Simulation summary

At the DFT-r2SCAN level, the β-PbO2(110) surface [P4_2/mnm, No. 136] (film 3.5 angstroms in thickness) shows a mean distance to the nearest neighbour of 2.153 Å, a distance between the film's outermost nuclei of 2.655 Å and a shortest distance between two atoms of 2.144 Å.
According to DFT-r2SCAN, the CuSn4(100) surface [P4/nbm, No. 125] (film 6.3 angstroms in thickness) has a mean distance to the nearest neighbour of 2.763 Å, a distance between the film's outermost nuclei of 4.032 Å and a shortest distance between two atoms of 2.684 Å.
At the DFT-r2SCAN level, the TaWMo2(110) surface [P4/mmm, No. 123] (film 6.7 angstroms in thickness) shows a mean distance to the nearest neighbour of 2.690 Å, a distance between the film's outermost nuclei of 4.480 Å and a shortest distance between two atoms of 2.641 Å.
At the DFT-r2SCAN level, the Ca2Pt2Ge(100) surface [Fdd2, No. 43] (film 4.9 angstroms in thickness) shows a mean distance to the nearest neighbour of 2.624 Å, a distance between the film's outermost nuclei of 4.112 Å and a shortest distance between two atoms of 2.436 Å.
At the DFT-HSE06 level, the CsLuTe2(11-20) surface [P6_3/mmc, No. 194] (film 11.0 angstroms in thickness) shows a mean distance to the nearest neighbour of 3.148 Å, a distance between the film's outermost nuclei of 10.24 Å and a shortest distance between two atoms of 2.884 Å.
According to DFT-r2SCAN, the (100) surface of ZrIrAs [Imm2] (4.1 Å film) has a mean distance to the nearest neighbour of 2.556 Å, a distance between the film's outermost nuclei of 2.732 Å and a shortest distance between two atoms of 2.480 Å.
At the DFT-r2SCAN level, the (001) surface of CV2 [Pbcn] (7.5 Å film) shows a mean distance to the nearest neighbour of 1.974 Å, a distance between the film's outermost nuclei of 5.990 Å and a shortest distance between two atoms of 1.948 Å.
According to DFT-PBEsol, the Au8InSn2(001) surface [C2/m, No. 12] (film 12.9 angstroms in thickness) has a mean distance to the nearest neighbour of 2.780 Å, a distance between the film's outermost nuclei of 11.58 Å and a shortest distance between two atoms of 2.701 Å.
At the DFT-r2SCAN level, the Ti5Ru(10-10) surface [P6_3/mmc, No. 194] (film 9.4 angstroms in thickness) shows a mean distance to the nearest neighbour of 2.565 Å, a distance between the film's outermost nuclei of 7.967 Å and a shortest distance between two atoms of 2.453 Å.
According to DFT-r2SCAN, the TiWN2(11-20) surface [P3m1, No. 156] (film 4.6 angstroms in thickness) has a mean distance to the nearest neighbour of 1.939 Å, a distance between the film's outermost nuclei of 3.632 Å and a shortest distance between two atoms of 1.872 Å.
According to DFT-r2SCAN, the HfFe4Ge2(100) surface [P4_2/mnm, No. 136] (film 6.9 angstroms in thickness) has a mean distance to the nearest neighbour of 2.469 Å, a distance between the film's outermost nuclei of 6.426 Å and a shortest distance between two atoms of 2.374 Å.
At the rVV10 level, a freestanding sheet of Zr3VSe8 [R-3m, No. 166] (1L) shows a mean distance to the nearest neighbour of 2.642 Å, a height between the outermost atoms of 3.289 Å and a lattice constant a of 7.460 Å.
At the DFT-r2SCAN level, the Y3NbRu4(110) surface [P4/mmm, No. 123] (film 4.6 angstroms in thickness) shows a mean distance to the nearest neighbour of 2.533 Å, a distance between the film's outermost nuclei of 3.409 Å and a shortest distance between two atoms of 2.423 Å.
According to r2SCAN+D3(BJ), a freestanding sheet of HfZrSSe3 [Cm, No. 8] (1L) has a mean distance to the nearest neighbour of 2.609 Å, a height between the outermost atoms of 3.170 Å, a lattice constant a of 3.742 Å and a lattice constant b of 6.477 Å.
According to r2SCAN+D3(BJ), a freestanding sheet of PtS2 [P6_3mc, No. 186] (4-layer) has a mean distance to the nearest neighbour of 2.385 Å, a height between the outermost atoms of 18.50 Å and a mean spacing of the layers of 5.340 Å.
According to DFT-r2SCAN, the Nb6WRh(100) surface [I4/mmm, No. 139] (film 6.8 angstroms in thickness) has a mean distance to the nearest neighbour of 2.732 Å, a distance between the film's outermost nuclei of 4.677 Å and a shortest distance between two atoms of 2.631 Å.
According to DFT-HSE06, the Na2TiTeO6(11-20) surface [R-3, No. 148] (film 5.4 angstroms in thickness) has a mean distance to the nearest neighbour of 1.911 Å, a distance between the film's outermost nuclei of 4.733 Å and a shortest distance between two atoms of 1.673 Å.
At the DFT-r2SCAN level, the Sc6WSb2(10-10) surface [P-62m, No. 189] (film 6.5 angstroms in thickness) shows a mean distance to the nearest neighbour of 2.851 Å, a distance between the film's outermost nuclei of 4.646 Å and a shortest distance between two atoms of 2.724 Å.
At the DFT-PBEsol level, a (10-10) film of TiCu2 (about 7 Å thick, with Ir for the outermost Cu) shows a mean distance to the nearest neighbour of 2.460 Å, a height between the outermost atoms of 6.101 Å and a distance from a replaced site to the nearest atom of the rest of the film of 2.507 Å.
At the DFT-r2SCAN level, the (001) surface of TaNb2Mo3 [Pmma] (9.6 Å film) shows a mean distance to the nearest neighbour of 2.685 Å, a distance between the film's outermost nuclei of 7.915 Å and a shortest distance between two atoms of 2.620 Å.
According to DFT-r2SCAN, the RbKSc2As2O(100) surface [I4mm, No. 107] (film 4.3 angstroms in thickness) has a mean distance to the nearest neighbour of 2.580 Å, a distance between the film's outermost nuclei of 4.094 Å and a shortest distance between two atoms of 2.013 Å.
At the DFT-PBEsol level, a film with its surfaces parallel to the (0001) planes of MgAg3In3 (≈11-Å-thick layer with the outermost In substituted by Tl, indices in the ordered crystal's lattice basis) shows a mean distance to the nearest neighbour of 2.872 Å, a height between the outermost atoms of 9.573 Å and a distance from a replaced site to the nearest atom of the rest of the film of 3.055 Å.
At the DFT-PBEsol level, the Hg4ZnS5(100) surface [I-4m2, No. 119] (film 8.1 angstroms in thickness) shows a mean distance to the nearest neighbour of 2.412 Å, a distance between the film's outermost nuclei of 6.664 Å and a shortest distance between two atoms of 2.282 Å.
At the DFT-HSE06 level, the (11-20) surface of NaCuBrI [P3m1] (10.8 Å film) shows a mean distance to the nearest neighbour of 2.581 Å, a distance between the film's outermost nuclei of 9.515 Å and a shortest distance between two atoms of 2.394 Å.